| compound | symmetry | functional | calculated smallest direct gap [eV] |
|---|---|---|---|
| La2CCl2 | No. 164 | TM | 0.496 |